monoclinic HfO2 (-111) surface after fluorination (18.3 × 10¹⁴ F atoms/cm²), surface F atom (bonded to 2 Hf; 1.3 Å below the adsorbate-free surface's top heavy atom) beside intact adsorbed Si(OEt)4, adsorption density 0.76 nm⁻² by HSE06 ΔSCF on r²SCAN+rVV10 geometries (remark: its lab check passed, but had no case like this; the surface is metastable, as it has a lower form; a bond of the surface opens) => F 1s BE (vs. E_vac of the adsorbate-free surface, one-point calibration to experiment) 693.13 eV
bare rutile TiO2(110), F atom (in C5HF6O2; bonded to C; one of 6 alike) of reacted hexafluoroacetylacetone (enol) (split into C5HF6O2 (on Ti) and H (on O)), coverage 0.87 per nm² by r²SCAN ΔSCF on r²SCAN+rVV10 geometries (remark: its lab check passed, but had no case like this; other products may be lower) => F 1s BE (vs. E_vac of the adsorbate-free surface, one-point calibration to experiment) 693.64 eV
clean AlN(10-10), F atom (bonded to Al of the surface) of reacted hexafluoroacetylacetone (enol) (split into C5H2F5O2 (on Al and N) and F (on Al)), adsorption density 1.08 nm⁻² by HSE06 ΔSCF on r²SCAN+rVV10 geometries (remark: its lab check passed, but had no case like this; other products may be lower) => F 1s BE (vs. E_vac of the adsorbate-free surface, one-point calibration to experiment) 688.55 eV
amorphous SiO2 with 2.1 OSiMe3 and 2.1 OH per nm², F atom (in C2HF3O2; bonded to C; one of 3 alike) of reacted CF3COOH (turned into C3H4F3O2 (with CH3 from the slab, on Si)), coverage 0.69 per nm² by HSE06 ΔSCF on r²SCAN+rVV10 geometries (remark: its lab check passed, but had no case like this; one small patch, and a learned potential made the glass; the surface is metastable, as it has a lower form; other products may be lower) => F 1s BE (vs. E_vac of the adsorbate-free surface, one-point calibration to experiment) 692.97 eV
clean Al(111), F atom (bonded to Al of the surface) of reacted ClF3 (split into Cl (on Al) and 3 × F (on Al)), adsorption density 0.91 nm⁻² by RPBE ΔSCF on r²SCAN+rVV10 geometries (remark: its lab check passed, but had no case like this; other products may be lower) => F 1s binding energy (referenced to the Fermi level, calibrated to one measured line) 684.71 eV
bare β-Ga2O3 (010) surface, F atom (in C4F5; bonded to C; F-C 1.39 Å; one of 4 alike) of reacted hexafluorobutadiene (split into F (on Ga) and C4F5 (on Ga and O)), adsorption density 0.73 nm⁻² by HSE06 ΔSCF on r²SCAN+rVV10 geometries (remark: its lab check passed, but had no case like this; the surface is metastable, as it has a lower form; other products may be lower) => F 1s BE (vs. E_vac of the adsorbate-free surface, one-point calibration to experiment) 691.77 eV
clean m-ZrO2(-111), F atom (bonded to 3 Zr of the surface) of reacted CF2 (split into CF (on O and Zr) and F (on Zr)), adsorption density 0.75 nm⁻² by HSE06 ΔSCF on r²SCAN+rVV10 geometries (remark: its lab check passed, but had no case like this; other products may be lower) => F 1s BE (vs. E_vac of the adsorbate-free surface, one-point calibration to experiment) 688.91 eV
Si(110) with an overlayer of SiO2, added F atom (bonded to 1 Si at 1.60 Å; 0.5 Å into the amorphous SiO2 from the interface) at a Si dangling bond (backed by three Si, a centre of the Pb family) with added F (charge 0; 0.1 Å into the Si from the interface) in a stack by r²SCAN ΔSCF on HSE06 geometries (remark: atoms' shifts narrowly missed their lab check; one small model of the interface) => F 1s BE (vs. Si VBM, calibrated to one measured peak) 684.85 eV
SiO2 on the polar faces of 4H-SiC, added F atom (bonded to 1 Si at 1.75 Å; 0.6 Å into the amorphous SiO2 from the interface at the Si face (0001) of 4H-SiC) at an O vacancy with added F (charge -1; 0.8 Å into the amorphous SiO2 from the interface at the Si face (0001) of 4H-SiC) in a stack by PBEsol ΔSCF on HSE06 geometries (remark: atoms' shifts narrowly missed their lab check; one small model of the interface; the passivant doesn't stay bonded at the defect) => F 1s core-electron binding energy (CEBE) from the 4H-SiC VBM, with one-line calibration to experiment 683.09 eV
bare rutile SnO2(110), F atom (in C5HF6O2; bonded to C; one of 6 alike) of reacted hexafluoroacetylacetone (enol) (split into C5HF6O2 (on Sn) and H (on O)), coverage 0.78 per nm² by HSE06 ΔSCF on r²SCAN+rVV10 geometries (remark: its lab check passed, but had no case like this; other products may be lower) => F 1s BE (vs. E_vac of the adsorbate-free surface, one-point calibration to experiment) 693.86 eV
bare Pnma-NiSi(010) (shortest cell edge along b), F atom (in F2S; bonded to S; F-S 1.62 Å) of reacted SF4 (split into F2S (on Ni) and 2 × F (on Si)), adsorption density 0.89 nm⁻² by PBEsol ΔSCF on r²SCAN+rVV10 geometries (remark: its lab check passed, but had no case like this; the thin slab distorts; the surface is metastable, as it has a lower form; other products may be lower) => F 1s binding energy (referenced to the Fermi level, calibrated to one measured line) 685.23 eV
o-Hf0.5Zr0.5O2(100) on a-SiO2, added F atom (bonded to 1 Zr at 2.08 Å and 1 Hf at 2.09 Å with an angle of 113°; 0.3 Å into the orthorhombic Hf0.5Zr0.5O2 from the interface) at an O vacancy with added 2 F (charge +2; 0.3 Å into the orthorhombic Hf0.5Zr0.5O2 from the interface) in a stack by PBEsol ΔSCF on HSE06 geometries (remark: atoms' shifts narrowly missed their lab check; one small model of the interface; the alloy is an ordered stand-in; the defect has rebonded away from its first site) => core-level F 1s binding energy (from the valence band maximum of orthorhombic Hf0.5Zr0.5O2, calibrated to one measured line) 683.87 eV
bare bixbyite In2O3(111), F atom (in ClF; bonded to Cl) of reacted ClF3 (split into ClF2 (on In and O) and F (on In)), coverage 0.56 per nm² by PBEsol ΔSCF on r²SCAN+rVV10 geometries (remark: its lab check passed, but had no case like this; other products may be lower; less sure, as electrons probably drifted into a level that the hole pulls down) => F 1s BE (vs. E_vac of the adsorbate-free surface, one-point calibration to experiment) 690.49 eV
bare MgO(100), F atom (bonded to Cl, and to Mg of the surface; one of 2 alike) of intact adsorbed ClF3, coverage 0.71 per nm² by r²SCAN ΔSCF on r²SCAN+rVV10 geometries (remark: its lab check passed, but had no case like this; at best metastable, as a reacted form is lower; less sure, as electrons probably drifted into a level that the hole pulls down) => F 1s BE (vs. E_vac of the adsorbate-free surface, one-point calibration to experiment) 689.03 eV
bare, unpassivated (001) surface of the C54 polymorph of TiSi2, F atom (bonded to C, and to Ti of the surface) of intact adsorbed CF3, adsorption density 0.64 nm⁻² by RPBE ΔSCF on r²SCAN+rVV10 geometries (remark: its lab check passed, but had no case like this; the thin slab distorts; the surface is metastable, as it has a lower form) => F 1s binding energy (referenced to the Fermi level, calibrated to one measured line) 687.11 eV
TiN(111) with a full NH adlayer extending the nitrogen sublattice, F atom (in F5W; bonded to W; accepting 2 H bonds from N; one of 4 alike) of the adsorbed product of the step N-H* + WF6 → N-WF5* + HF, adsorption density 1.08 nm⁻² by PBEsol ΔSCF on r²SCAN+rVV10 geometries (remark: its lab check passed, but had no case like this; an idealized termination; the product may have lower forms) => F 1s binding energy (referenced to the Fermi level, calibrated to one measured line) 684.98 eV
Al2O3 layer on the (0001) surface of GaN, added F atom (bonded to 2 Ga at 2.06 to 2.16 Å with an angle of 121°; 1.3 Å into the GaN from the interface at the Ga face (0001) of GaN) at an N vacancy with added F (charge +2; 1.3 Å into the GaN from the interface at the Ga face (0001) of GaN) in a stack by PBEsol ΔSCF on HSE06 geometries (remark: atoms' shifts narrowly missed their lab check; one small model of the interface; the glass has partly ordered) => F 1s BE referenced to the GaN VBM (calibrated to a single experimental peak) 685.78 eV
bare β-Si3N4 (0001) surface, F atom (in C5HF6O2; bonded to C; one of 6 alike) of reacted hexafluoroacetylacetone (enol) (split into C5HF6O2 (on N and Si) and H (on N)), adsorption density 0.67 nm⁻² by HSE06 ΔSCF on r²SCAN+rVV10 geometries (remark: its lab check passed, but had no case like this; the surface is metastable, as it has a lower form; other products may be lower) => F 1s BE (vs. E_vac of the adsorbate-free surface, one-point calibration to experiment) 693.07 eV